First-principles data

compound & system & functional & remark & isotropic hyperfine interaction with the ²⁹Si nucleus [MHz] & b(²⁹Si) (A∥ = a + 2b) [MHz] \\
\hline
Si-I & zirconium in an interstitial position (Zrᵢ), charge +2, spin 1, about C3v symmetry, nucleus: Si with 4 Si at 2.32 to 2.46 Å and 1 Zr at 2.57 Å, 2.57 Å from the atom with the most spin & HSE & the isotropic part lacks core polarization & 4.81 & 1.07 \\